- Ru8SeCl19Br4 [Amm2]: rev-vdW-DF2 electronic DOS in a window of about ±0.4 eV centered on the Fermi energy 0.714 states/eV per atom
- RbTe [P-62m]: HSE average volume per atom 49 A^3/atom
- Mo2Ti2NbS10 [Cm]: GFN1-xTB (tight binding) electronic DOS in a window of about ±0.4 eV centered on the Fermi energy 0.713 states/eV per atom
- β-Nb2C [P-31m], (10-10) surface, 20.2 Å film: GGA-PBEsol work function φ 3.7 eV
- HfFe2Si2 [Pbcm]: SevenNet-l3i5 (machine-learned potential) average volume per atom 13 A^3/atom
- RbKCs2Te4Se2 [Cm]: GGA-PBEsol formation energy referenced to the Cm phases of Cs2KRbTe6 and Cs2KRbSe6 49.07 meV per atom
- A15 Nb3Te: BLYP electronic DOS in a window of about ±0.4 eV centered on the Fermi energy 0.611 states/eV per atom
- ScLa4Mg3 (110) surface [P4/mmm], thickness t = 5.5 Å: HSE electronic DOS in a window of about ±0.2 eV centered on the Fermi energy 1.219 states/eV per atom
- RhZrAs [P31m], neutral antisite arsenic on the rhodium sublattice (AsRh), 27-atom supercell, referenced to the pure elements: GGA-PBEsol formation enthalpy 2.2 eV
- cubic OsK2Br6: WC electronic DOS in a window of about ±0.4 eV centered on the Fermi energy 0.450 states/eV per atom, spin polarisation near the Fermi level -68.84 %, largest on-site spin moment 1.284 μB
- CuP2O4H4 [P21/c], Si substituting for P, 12.5% Si: rVV10 total spin magnetic moment of the cell 3 μB, largest on-site spin moment 0.656 μB
- CuSiO3 [P21/m], nickel atom occupying a copper lattice site (NiCu), 1-in-6 replacement: PBEsol+DMFT (remark: not the ground state) largest screened d-shell local moment in the paramagnetic phase 1.836 μB, largest instantaneous d-shell moment m_inst 1.878 μB